Computed values

| crystal | space group | theory | result | observed |
|---|---|---|---|---|
| LaCu2Ga2 | I4/mmm | r²SCAN | states at the Fermi level per eV per atom of its element (La 5d) 0.95; states at the Fermi level per eV per atom of its element (La 4f) 0.086; states at the Fermi level per eV per atom of its element (Cu 3d) 0.15; states at the Fermi level per eV per atom of its element (Ga 4s) 0.046; states at the Fermi level per eV per atom of its element (Ga 4p) 0.52 | - |
| Na3Tl(NO3)4 | R32, no. 155 | r²SCAN | distance to the next valence band 0.06 eV | - |
| CePO4 | P21/c | r2SCAN+U | formation energy -3.4 eV per atom | formation enthalpy -464.6 kcal/mol (monazite) |
| Mg3NiIr2 | Cmmm | r²SCAN | nearest neighbours (Mg–Ir) 2.62 Å; nearest neighbours (Mg–Ni) 2.66 Å | - |
| Ca2Rh2ZnAl | Ibam | r²SCAN | absorption of a small sphere in water (400 to 700 nm) 23 μm²/μm³; absorption of a small sphere in water (700 to 1350 nm) 4.4 μm²/μm³ | - |
| Ag5Au4In | C2/m, no. 12 | r²SCAN | resistivity times mean free path along worst axis 13.2 ×10⁻¹⁶ Ω m² | - |
| Ca5Mg4 | I4/mmm, no. 139 | r²SCAN | reflectance (450 nm) 66 %; reflectance (550 nm) 73 %; reflectance (633 nm) 75 %; reflectance (650 nm) 75 % | - |
| Ti3Pd7 | C2/m, no. 12 | r²SCAN | density 9.89 g/cm³ | - |